When K2SnGeBr6 [Pm] is calculated with DFT-PBEsol, the formation enthalpy is -1.24 eV/atom.
When YNbInC [P63mc] is calculated with SevenNet-0 (machine-learned potential), the bulk elastic modulus is 107 GPa.
When beta-ZrNCl is calculated with DFT (r2SCAN), the directional harmonic mean hole mass ⟨1/mh*⟩⁻¹ is 0.962 m_e.
We ran DFT (r2SCAN) on MgTi4O8 [R-3m] (-1.6% biaxial strain in the (0001) plane) and found that its density of electronic states g(E) within roughly 0.4 eV on either side of the Fermi level is 0.335 states/eV per atom, its strain energy is 6.856 meV per atom and its mean in-plane normal stress in the tension-positive convention is -5.846 GPa.
We ran DFT-PBE on BiFe2AlO6 [R3] (-1.6% biaxial strain in the (0001) plane) and found that its magnetic moment is 0.00 μB per atom.
We ran BLYP on ordered AlP0.75As0.25 [R3m] (remark: without LO-TO splitting) and found that its ω_max(Γ) is 438 cm-1.
When Ni3Sb [Pmmn] (+2% uniaxial strain along [001]) is calculated with DFT-PBEsol, the density of electronic states g(E) within roughly 0.2 eV on either side of the Fermi level is 0.776 states/eV per atom.
When ScHF [F-43m] is calculated with DFT-PBE, the lowest zone-centre optic mode frequency (negative when imaginary) is 313.5 cm-1.
When LiInTe2 [P3m1] is calculated with LAK, the formation enthalpy is -0.73 eV/atom.
We ran PET-OMAD-S (machine-learned potential) on In2GaAl4As7 [Imm2] and found that its lowest zone-centre optic mode frequency (negative when imaginary) is 41.78 cm-1.
We ran SevenNet-l3i5 (machine-learned potential) on KBiS2 [R-3m] (lattice fixed to that of TlBiS2) (remark: without LO-TO splitting) and found that its ω_max(Γ) is 233 cm-1.
When CuAgCl2 [P-4m2] is calculated with MS2, the electron effective mass m* is 0.22 m_e.